Simulation summary

At the r2SCAN+rVV10 level, the band of the Ga-O stretch of O bonded to Ga and Hf (mixed with the Hf-O stretch of O bonded to Ga and Hf; one mode per cell) at the reacting site after the step O-H* + HfCl4 → O-HfCl3* + HCl on amorphous InGaZnO4 with 6.9 OH/nm² (in-plane cell area of 1.2 nm²) (remark: one small patch, and a learned potential made the glass; the product may have lower forms) shows an average length of the bonds undergoing the stretching vibration of 1.840 angstrom, an axial component of the bond's Cartesian interatomic force constant of 12.5 eV/Å² and a weight of the assigned motion in the band of 59 %.
At the r2SCAN+rVV10 level, the band of the Al-N stretch of NH2 bonded to Al (mixed with the motion of the slab's own bonds; rock of NH2 bonded to Al; 5 modes per cell) at the reacting site after the step N-H* + HfCl4 → N-HfCl3* + HCl on AlN(10-10) with 1 ML NH2 atop surface Al and 1 ML H atop surface N (one per site) (in-plane cell area of 0.9 nm²) (remark: the product may have lower forms) shows an average length of the bonds undergoing the stretching vibration of 1.819 angstrom.
At the PBEsol level, the band of the antisymmetric C-H stretch of CH3 bonded to N (the 2nd highest in wavenumber of 3 such; 4 modes per cell) at the reacting site after the step N-H* + Hf(NMe2)4 → N-Hf(NMe2)3* + HNMe2 on amorphous Si3N4 surface carrying 4.3 × 10¹⁴ NH2/cm² and 4.3 × 10¹⁴ NH/cm² (in-plane cell area of 1.2 nm²) (remark: one small patch, and a learned potential made the glass; the product may have lower forms) shows an average length of the bonds undergoing the stretching vibration of 1.106 angstrom.
According to r2SCAN+rVV10, the band of the antisymmetric C-H stretch of CH3 bonded to C (2 modes per cell) at the reacting site after the step O-H* + SiMe3(OEt) → O-SiMe2(OEt)* + CH4 on hydroxylated α-cristobalite SiO2(101) (single silanols, 4.9 OH/nm²) (in-plane cell area of 1.6 nm²) (remark: the product may have lower forms) has an average length of the bonds undergoing the stretching vibration of 1.092 angstrom and an axial component of the bond's Cartesian interatomic force constant of 30.1 eV/Å².
According to r2SCAN+rVV10, the band of the N-H stretch of NH bonded to N and two Rh (one mode per cell) at the reacting site after the step N2H4 → NHNH2* + H* (N2H4 dissociates at a bond to H) on bare Rh(111) (1.0 nm² cell) (remark: the product may have lower forms) has an average length of the bonds undergoing the stretching vibration of 1.019 angstrom and an axial component of the bond's Cartesian interatomic force constant of 39.3 eV/Å².
According to rev-vdW-DF2, the band of the O-H stretch of OH bonded to two Zr (one mode per cell) at the reacting site after the step O-H* + MoO2Cl2 → O-MoO2Cl* + HCl on hydroxylated monoclinic ZrO2(001), with 7.5 bridging OH per nm² (1.1 nm² cell) (remark: the product may have lower forms) has an average length of the bonds undergoing the stretching vibration of 0.971 angstrom.
At the r2SCAN+rVV10 level, the band of the symmetric C-H stretch of CH2 bonded to N and Ru (mixed with the symmetric C-H stretch of CH3 bonded to N; one mode per cell) at the reacting site after the step NMe2* → MeN=CH2* + H* (earlier: NMe2 is adsorbed alone) on bare Ru(0001) (1.0 nm² cell) (remark: the product may have lower forms) shows an average length of the bonds undergoing the stretching vibration of 1.100 angstrom, an axial component of the bond's Cartesian interatomic force constant of 27.9 eV/Å² and a weight of the assigned motion in the band of 75 %.
At the PBEsol level, the band of the antisymmetric C-H stretch of CH3 bonded to N (2 modes per cell) at the reacting site after the step NMe2* → MeN=CH2* + H* (earlier: NMe2 is adsorbed alone) on bare Mo(110) (1.1 nm² cell) (remark: the product may have lower forms) shows an average length of the bonds undergoing the stretching vibration of 1.106 angstrom.